Calculated properties

Q: What does r²SCAN+rVV10 give for Ca3WO6(010) (P21/c) covered by Bi2S3(100) (Pnma)?
A: The work of separation is 0.626 J/m², the shortest distance across is 2.18 Å and the interface dipole is 0.112 eV.

Task: estimate the r²SCAN+rVV10 result for monolayer GaS stacked on monolayer SnSe.
Answer: binding energy 16.6 meV/Å², spacing 3.37 Å and interface dipole -0.0494 eV

Task: estimate the r²SCAN+rVV10 with HSE06 band edges result for a Ba2OTe(001) (P4/nmm)/CaGe2O5(10-1) (P-1) heterostructure.
Answer: valence offset (film less substrate) 2.33 eV and conduction offset (film less substrate) 0.0772 eV

Q: What does r²SCAN+rVV10 give for FeP2(101) (Pnnm) covered by LaS(100) (Fm-3m) (remark: this method failed a lab check: work of separation)?
A: The work of separation is 2.44 J/m².